Computed values

Calculations on gaseous Bi(SH)2 (name: bis(sulfanyl)bismuth) with G0W0@ωB97X-D3(BJ)//ωB97X-D3(BJ) (remark: not checked against measurements) yield a binding energy of occupied level 1 counted down from the HOMO, degenerate levels counted once of 7.8 eV, a binding energy of occupied level 2 counted down from the HOMO, degenerate levels counted once of 9.5 eV, a binding energy of occupied level 3 counted down from the HOMO, degenerate levels counted once of 9.7 eV, a binding energy of occupied level 4 counted down from the HOMO, degenerate levels counted once of 10.0 eV, a binding energy of occupied level 5 counted down from the HOMO, degenerate levels counted once of 10.6 eV and a binding energy of occupied level 6 counted down from the HOMO, degenerate levels counted once of 10.9 eV.

Calculations on gaseous Si(OMe)3(OPh) (name: trimethoxy(phenoxy)silane) with binary-encounter-Bethe (BEB) theory on G0W0 levels//ωB97X-D3(BJ) (remark: not checked against measurements) yield a 10 eV total electron ionisation (EI) cross-section of 0.397 Å², a 12 eV total electron ionisation (EI) cross-section of 1.29 Å², a 15 eV total electron ionisation (EI) cross-section of 4.15 Å², a 20 eV total electron ionisation (EI) cross-section of 10.6 Å², a 30 eV total electron ionisation (EI) cross-section of 20.8 Å² and a 50 eV total electron ionisation (EI) cross-section of 29.7 Å².

With PBEsol on HSE06 geometries, we obtain for Ni at the Al position (Ni_Al) in corundum (aluminum oxide) (charge -1, spin 1, about C3 symmetry, nucleus: Al with 6 O at 1.89 to 1.94 Å, 2.62 Å from the atom with the most spin) (remark: the isotropic part lacks core polarization) a ²⁷Al isotropic hyperfine coupling constant of -2.09 MHz and an axial part b of the aluminum-27 hyperfine interaction (A∥ = A_iso + 2b) of 0.90 MHz.

Calculations on one impact of a neutral 25 eV Ne atom on monoclinic HfO₂(-111) after fluorination to a coverage of 18.3 F/nm² (incident along the normal, aimed at a point 0.1 Å from the highest Hf atom, on a line that passes 0.54 Å from F 1.8 Å above the top and 0.10 Å from Hf at the top, slab at 0 K) with r2SCAN molecular dynamics (remark: one trajectory, not a mean) yield a highest single-atom fluorine recoil energy in the target of 14.50 eV.

With HSE06 on r2SCAN+rVV10 geometries, we obtain for a free-standing (001) film of 8 cation layers cut from polar orthorhombic (Pca21) ZrO2 (polar axis c, with 1 × (F⁻ added on the positive face and O replaced by F on the negative face) per 27 Å² cell) (remark: not checked against measurements; rough, as the bare film leaves this phase) a reaction energy ΔE_r of the bare film with HF, releasing H₂O, per pair of charges placed on the faces (negative if exothermic) of -0.886 eV.

With G0W0@ωB97X-D3(BJ)//ωB97X-D3(BJ), we obtain for gaseous Bi(SH)3 (name: tris(sulfanyl)bismuth) (remark: not checked against measurements) a binding energy of occupied level 2 counted down from the HOMO, degenerate levels counted once of 9.5 eV, a binding energy of occupied level 3 counted down from the HOMO, degenerate levels counted once of 9.9 eV, a binding energy of occupied level 4 counted down from the HOMO, degenerate levels counted once of 10.5 eV, a binding energy of occupied level 5 counted down from the HOMO, degenerate levels counted once of 11.2 eV, a binding energy of occupied level 6 counted down from the HOMO, degenerate levels counted once of 11.5 eV and a binding energy of occupied level 7 counted down from the HOMO, degenerate levels counted once of 13.5 eV.

With harmonic transition-state theory on optB88-vdW//rev-vdW-DF2, we obtain for decomposition of Pt(PF₃)* to Pt* + PF₃* on Si-terminated PtSi(011), axes b < a < c, pre-dosed with 10.1 Si per nm² (1.58 nm² cell) (remark: the same calculation in rev-vdW-DF2 missed its lab check on clean surfaces' barriers; the surface itself rearranges; the saddle has no imaginary mode on a rigid slab) a base-10 logarithm of the per-site reverse rate constant in s⁻¹ at 300 °C and unit coverages of 7.4.

With r2SCAN+rVV10, we obtain for NF3 adsorbed on fluorinated anatase TiO2(101), with 5.2 terminal F and 5.2 bridging F per nm² (coverage 0.86 per nm², intact) a min. nonbonded d(N···Ti), N in adsorbate, Ti in surface of 3.81 Å and a largest F-N bond length change, adsorbed minus free molecule of -0.005 Å.